First-principles data

compound	symmetry	theory	remark	result
tetragonal ZrNbGa	P4/nmm, No. 129	r2SCAN	-	formation energy -0.5 eV per atom
Y8CuSe7	Fm-3m	r2SCAN	-	elastic constant (C11) 171 GPa; elastic constant (C12) 25.0 GPa; elastic constant (C44) 25.9 GPa
rhombohedral ZrNb<sub>3</sub>Fe<sub>8</sub>	R3m, No. 160	r2SCAN	metallic, and in good metals electrons carry most of the heat	bulk over shear modulus 1.76; longitudinal sound speed 5.90 km/s; transverse sound speed 3.35 km/s; mean sound speed 3.73 km/s; Debye temperature 461 K; minimum lattice thermal conductivity 1.2 W/(m K)
trigonal RbAgZrCl<sub>6</sub>	P-31c, No. 163	HSE06	-	calculated band gap 3.8 eV
orthorhombic Ba<sub>3</sub>GeAs<sub>4</sub>	Pnma, No. 62	r²SCAN+rVV10	-	bulk over shear modulus 1.62; longitudinal sound speed 3.59 km/s; transverse sound speed 2.09 km/s; mean sound speed 2.32 km/s; Debye temperature 222 K; minimum lattice thermal conductivity 0.45 W/(m K)
Ba2TaNbO6	Fm-3m	r2SCAN	-	interband ε2 (3 eV) 0.39; interband ε2 (5 eV) 1.4
monoclinic Ti<sub>2</sub>TaS<sub>6</sub>	C2/m, No. 12	r²SCAN+rVV10	metallic, and in good metals electrons carry most of the heat	bulk over shear modulus 1.82; longitudinal sound speed 4.15 km/s; transverse sound speed 2.34 km/s; mean sound speed 2.60 km/s; Debye temperature 286 K; minimum lattice thermal conductivity 0.67 W/(m K)
triclinic Na<sub>2</sub>AmF<sub>6</sub>	P-1, No. 2	HSE06	-	calculated least direct gap 3.23 eV
triclinic C<sub>16</sub>H<sub>12</sub>BrNO	P-1, No. 2	HSE06	-	calculated band gap 3.6 eV
Ba2LuCmO6	Fm-3m	r2SCAN	-	plasma frequency 2.44 eV; rms Fermi velocity 3.42 ×10⁵ m/s; resistivity times mean free path 29.7 ×10⁻¹⁶ Ω m²; spin polarisation of current 100 %
monoclinic CoNiSb<sub>4</sub>	P2/m, No. 10	r2SCAN	-	nearest neighbours (Co–Sb) 2.51 Å; nearest neighbours (Ni–Sb) 2.56 Å
YScS2	R-3m	r2SCAN	-	permittivity at 633 nm (ε1) -6.7; permittivity at 633 nm (ε2) 2.1